First-principles data

* m-ZrO2, interstitial carbon: r²SCAN Bader charge on C for defect charge state q = -2 -0.85 e